Computed values

KYO₂ [No. 166] by PBEsol → bulk modulus 88 GPa
B2 YZn [No. 221] by LDA → density of states within about 0.2 eV of the Fermi level 1.162 states/eV per atom, mean Fermi velocity 2.784 10⁵ m/s